First-principles data

Q: What does TPSS give for antimony on the tungsten site in monoclinic magnesium tungstate (sublattice concentration 1/4) (remark: doubtful: it includes the strain energy of another functional's geometry)?
A: The ΔE_sub is 4.69 eV.

Task: estimate the DFT-r2SCAN result for the (1 1 0) face of Bi₂Pd [Fm3̄m] (14.3 Å thick layer) (remark: doubtful).
Answer: DOS within ~0.2 eV of EF 0.521 states/eV per atom